We ran HSEsol on the (110) InCu₃O₂ surface (Cmce) (4.6 Å film) (remark: doubtful: it includes the strain energy of another functional's geometry) and found that its surface energy is 0.40 J/m².

We ran r2SCAN meta-GGA on the (11-20) Ti₂TaNbC₃ surface (R3m) (4.6 Å film) and found that its work function is 3.53 eV.

We ran PET-OMat-S (machine-learned potential) on a neutral P-on-Ru antisite (4-fold site) in ZrRu6P4 (P-6m2) (33-atom cell, from the pure elements) and found that its formation energy is 2.45 eV.

When the (100) CsKS surface (P4/nmm) (10.1 Å film) is calculated with HSEsol, the ionization potential is 3.44 eV.

We ran r2SCAN meta-GGA on MnNiSn (F-43m) and found that its net magnetic moment is 1.24 μB per atom.

We ran M08-HX on YScIn4N6 (C2/m) and found that its computed band gap is 4.47 eV.

We ran r2SCAN+SOC on the V_Au[0] defect (site 3 of 3) in Au₅Ag (P4/mmm) (24-atom cell, Ag-rich) (remark: doubtful: it includes the strain energy of another functional's geometry) and found that its formation energy is 0.66 eV.

When the Pb_In defect (site 1 of 5) in In₅Ga₃P₈ (P1) (1 in 10) is calculated with r2SCAN meta-GGA, the lattice constant a is 4.063 Å, the lattice constant b is 7.043 Å, the lattice constant c is 14.19 Å, the mean distance from the doped site to its 4 nearest neighbours is 2.689 Å and the change in volume per atom is 1.496 %.